DFT results

pristine p(2×2)-reconstructed Ge(100) with buckled dimers, W atom (in C5O5W; bonded to 5 C, and to Ge of the surface) of reacted W(CO)6 (split into C5O5W (on Ge) and CO (on Ge)), at a coverage of 0.78/nm² by r2SCAN on r2SCAN+rVV10 geometries (remark: other products may be lower) => ground-state Bader charge of W 1.42 e, Bader charge on W in the core-hole state, including the charge of the hole 1.10 e, increase in the adsorbate's Bader electron population with the core hole (an overestimate of the charge transfer) 0.40
ZrO₂/SiO₂/Si(001), O atom (bonded to 2 Si at 1.62 to 1.69 Å with an angle of 140°; 3.4 Å from the defect's centre; 1.0 Å into the amorphous SiO2 from the Si/SiO2 interface at the channel's upper face) at a Si dangling bond (backed by three Si) (charge -1; 0.2 Å into the Si from the Si/SiO2 interface at the channel's upper face) in a stack by HSE06 ΔSCF (remark: atoms' shifts narrowly missed their lab check; one small model of the interface) => O 1s binding energy shift with respect to the same atom without the defect -0.54 eV
sapphire (Al₂O₃), C at the O position (CO), μ_tot(q = +2) = 0 μB, μ_tot(q = +1) = 1 μB by DD-r2SCAN (remark: it has rearranged away from the named sites; one charge is never the lowest (negative U)) => transition level ε(2+/+) measured from the VBM 3.73 eV, transition level ε(2+/+) measured down from the CBM 6.42 eV
ZnSe, vacancy–H complex (V_Zn–Hᵢ), charge -1, atom: Se with 3 Zn at 2.39 to 2.40 Å, 2.3 Å from the defect by r2SCAN => ground-state Bader charge of Se -0.76 e, Se Bader charge variation ΔQ with respect to the perfect lattice 0.04 e
aqueous cleavage of the Si-O bond of Si(CH₂OH)(OH)₂-OSiH₃ (a cluster model of a low-k film or a silane's monolayer) by H₃PO₄, 3 additional explicit H₂O, etchant at 1 mol L⁻¹, alternative pathway (associative) rather than the lowest found by ωB97M-V/C-PCM//B3LYP-D4 (remark: this method missed its lab check) => Gibbs energy of activation at 25 °C taken as the largest increase from the reactants or any preceding minimum 82.5 kJ mol⁻¹
monoclinic ZrO₂ (space group P2₁/c, monoclinic), N–N complex (NO–NO), charge +1, spin 1/2, on the O site with 3 Zr at a mean 2.09 Å and the O site with 3 Zr at a mean 2.09 Å, about C1 symmetry, nucleus: Zr with 6 O at 2.06 to 2.29 Å and 1 N at 2.21 Å, 2.21 Å from the atom with the most spin by PBEsol on HSE06 geometries => e²qQ/h (⁹¹Zr) 20.3 MHz, net unpaired spin inside the atomic Voronoi polyhedron 0.014 electrons
AlN, Sc–vacancy complex (ScAl–VN), charge 0, spin 1/2, about Cs symmetry, nucleus: Sc with 4 N at 2.08 to 2.88 Å, part of the defect and with the most spin by r2SCAN on HSE06 geometries => net unpaired spin inside the atomic Voronoi polyhedron 0.358 electrons
planar-constrained hexagonal h-GaN with 16.7% of the cations replaced by Zn and 16.7% by Ti, lattice-matched in plane to wurtzite (0001), biaxially strained by -2%, one SQS supercell (Ga₃₂Zn₈Ti₈N₄₈) by LDA (remark: not checked against measurements) => unit-cell dimension a 3.117 Å, unit-cell parameter c 5.157 Å
amorphous In-Ga-Zn-O (In:Ga:Zn = 1:1:4), O atom (neighbours Zn at 1.94 Å (which has 4 O), Zn at 1.98 Å (4 O), Zn at 2.01 Å (4 O), Zn at 2.17 Å (5 O); 2.06 Å from the defect) at an O vacancy (charge +2; the missing O was bonded to 4 Zn; nearest metals Zn at 1.9 Å, Zn at 2.0 Å, Zn at 2.2 Å, Zn at 2.5 Å and Zn at 3.4 Å), broadening = 1 eV, energy calibrated to expt. ZnO peak by LAK with a full core hole on r2SCAN geometries (remark: not checked against measurements; a learned potential made the glass; includes a lasting rearrangement of the glass) => maximum cross-section σ_max of the 1st of 2 O K-edge absorption peaks 1.04 Mb, X-ray absorption cross-section σ at the 2nd of 2 O K-edge peaks 0.58 Mb
bare InP(110), Sn atom (in C6H18N3Sn; bonded to 3 N) of reacted Sn(NMe2)4 (split into C6H18N3Sn (on In) and C2H6N (on P)), coverage 0.68 per nm² by r2SCAN on r2SCAN+rVV10 geometries (remark: other products may be lower) => ground-state Bader charge of Sn 1.17 e, Bader charge on Sn in the core-hole state, including the charge of the hole 1.50 e, increase in the adsorbate's Bader electron population with the core hole (an overestimate of the charge transfer) 0.25
Lu:Hf₀.₅Zr₀.₅O₂ in the antipolar Pbca phase, 6.25 cation% Lu, with compensating V_O on 1.56% of O sites, in-plane cell vectors of the polar phase's (001) plane scaled by +2% biaxial strain, own orientation of lowest energy, one special quasi-random Hf₁₅Zr₁₅Lu₂O₆₃ cell by r2SCAN (remark: not checked against measurements) => min(a_pc, b_pc, c_pc) 4.964 Å, intermediate pseudocubic lattice parameter 5.163 Å, longest edge of the pseudocubic cell 5.377 Å
4H-SiC (space group P63mc), Cl on C's site next to interstitial F, 4H polytype, charge +1, spin 1/2, on the hexagonal site of C, about C1 symmetry, nucleus: Cl with 4 Si at 2.06 to 2.55 Å and 1 F at 2.18 Å, part of the defect, 2.55 Å from the atom with the most spin by r2SCAN on HSE06 geometries (remark: the isotropic part lacks core polarization; in a test radical the isotropic part was over 25% off the all-electron value) => isotropic part of the ³⁵Cl hyperfine interaction 67.1 MHz, anisotropic HFCC b for ³⁵Cl (A∥ = a_iso + 2b) 2.45 MHz
1T-SnS₂-monolayer-supported Al5 cluster, before reaction with the surface by r2SCAN+rVV10 (remark: this method missed its lab check; a larger cell may hold a lower, longer shape; rests on an intact structure that is metastable against reacting with the surface) => energy difference between heaped or upright and flat-lying structures (former minus latter) -0.21 eV
Co-doped wurtzite ZnO with Co on 4.17% of cation sites, fully relaxed, single Zn₄₆Co₂O₄₈ SQS, single domain by HSE06 (remark: the same calculation in r2SCAN+rVV10 missed its lab check) => piezoelectric charge constant d33 9.9 pm/V, piezoelectric charge constant d31 -4.8 pm/V, piezoelectric charge constant d15 -10.1 pm/V, effective thin-film piezoelectric constant d33,f, clamped in plane, along c 5.27 pm/V
amorphous Ga-Zn-O with Ga:Zn = 2:1, O atom (bonded to 2 Ga and 1 Zn; 2.65 Å from the defect) at an O vacancy with one H 2.0 Å away (charge -1; as H on metal; the missing O was bonded to 2 Ga and 2 Zn; the metals nearest to the vacant site are Ga at 1.5 Å, Zn at 1.6 Å, Ga at 2.0 Å, Zn at 2.7 Å and Zn at 2.8 Å) by LAK on r2SCAN geometries (remark: such values missed their lab check; a learned potential made the glass; metals trap two of the electrons) => ¹⁷O NMR quadrupolar coupling parameter C_Q 4.80 MHz
YAl₃N₄ (space group Cm, monoclinic), Pd at the Al position (PdAl), ordered alloy structure, 2a position with 4 bonds to N averaging 1.95 Å in the host, growth conditions minimizing the defect formation energy, μ − μ(element) = -0.22 eV for Pd and -2.23 eV for Al by r2SCAN with HSE06 band edges (remark: the host itself is unstable; the chemical potentials are unsure; not checked against measurements) => defect formation energy at the valence band maximum (q = +2) 2.00 eV, defect formation energy at the valence band maximum (q = +1) 2.91 eV, defect formation energy at the valence band maximum (q = 0) 3.91 eV, defect formation energy at the valence band maximum (q = -1) 5.84 eV, defect formation energy at the valence band maximum (q = -2) 8.38 eV, defect formation energy at the valence band maximum (q = -3) 11.67 eV
short-circuited metal-ferroelectric-metal capacitor with (001)-oriented Pca21 Hf₀.₅Zr₀.₅O₂ and RuAl(110) electrodes, 8 cation planes thick, ordered alloy, CsCl-type RuAl strained to fit the film, abrupt single-domain model, polarization counted from cubic fluorite, with 1 O added for each outermost cation at its top interface, polarized away from the top interface, at the interface that the polarization points toward by r2SCAN+rVV10 (remark: not checked against measurements; an electrode reconstructed; the film reconstructed here) => areal number density of film Zr to electrode Al contacts 6.3 per nm², shortest Zr(film)–Al(electrode) distance 2.81 Å, average contact length d_avg from zirconium in the film to aluminum in the electrode 3.04 Å, areal number density of film Hf to electrode Al contacts 6.3 per nm², shortest Hf(film)–Al(electrode) distance 2.82 Å, average contact length d_avg from hafnium in the film to aluminum in the electrode 3.20 Å
reaction Hf(NH2)Cp2* → HfCp2(NH)* + H* on Hf/N-terminated HfN(100) by rev-vdW-DF2 => N-H bond length in the transition state (breaking bond) 1.47 Å, transition-state imaginary-mode wavenumber with immobile slab atoms, sign dropped 1368 1/cm, net adsorbate charge at the transition state from Bader analysis -1.12 e, zero-point energy contribution to the forward activation barrier -0.16 eV
amorphous In-Ga-Zn-O (In:Ga:Zn = 3:2:1), O atom (bonded to 1 In, 1 Ga and 1 Zn; 3.55 Å from the defect) at interstitial H (charge -1; as a hydroxyl; nearest metals Ga at 2.3 Å, Ga at 2.6 Å, Zn at 2.6 Å, Ga at 2.7 Å and In at 2.9 Å) by r2SCAN (remark: such values missed their lab check; a learned potential made the glass; it may ionize in a larger cell; metals trap two of the electrons, and in HSE06 such forms are almost never as stable as charge +1) => ¹⁷O NMR quadrupolar coupling parameter C_Q 6.19 MHz, electric-field-gradient (EFG) asymmetry η 0.32
Pt (space group Fm3̄m, cubic), Ar–vacancy complex by PBEsol on rescaled r2SCAN geometries (remark: not checked against measurements; run without spin, though r2SCAN would give the crystal moments; the small cell strains the interstitial, raising its energy) => log₁₀(N_vac/N_host) for a trapped Ar fraction of 0.5 at T = 100 °C -83.3, log₁₀(N_vac/N_host) for a trapped Ar fraction of 0.5 at T = 400 °C -45.8, log₁₀(N_vac/N_host) for a trapped Ar fraction of 0.5 at T = 800 °C -28.4
TiSi₂ (space group Fddd, orthorhombic), random distribution of Al on the Si sublattice, 2.9 defects per 100 lattice sites, i.e. 4% of the Si sublattice by LDA on PBEsol geometries => N(E_F) 0.41 states/(eV atom)
Al3Sc (space group Pm-3m), K on Sc's site by r2SCAN => net Bader charge of potassium 0.44 e, K site moment, m(K) 0 μ_B, V_rel 13.8 Å³, d_min(K-Al) 2.95 Å
ZnSe:Ga (F-43m, [Ga] = 1.4×10²¹ cm⁻³, 6.25% of the Zn sublattice), neutral dopants arranged periodically, fixed undoped r2SCAN cell, without spin-orbit interaction by r2SCAN (remark: not checked against measurements; its carriers are neither clearly free nor bound) => mean energy of the majority-spin Ga s level in the conduction band (above the valence band edge) 2.16 eV, bottom of the majority-spin Ga s level in the conduction band (above the valence band edge) 1.98 eV, top of the majority-spin Ga s level in the conduction band (above the valence band edge) 2.23 eV, filling of the majority-spin Ga s level in the conduction band 93 %, share on Ga of the majority-spin Ga s level in the conduction band 35 %
(101) surface of α-cristobalite SiO₂ with 4.9 Q³ silanols/nm², band of the bend of CH bonded to two C and Hf (mixed with the C-C stretch of CH bonded to two C and Hf; the 4th highest in wavenumber of 6 such; 4 modes per cell) at the reacting site after the step O-H* + HfCp2Cl2 → O-Hf(C5H5)2Cl* + HCl, 1.6 nm² surface cell by r2SCAN+rVV10 (remark: the product may have lower forms) => weight of the assigned motion in the band 58 %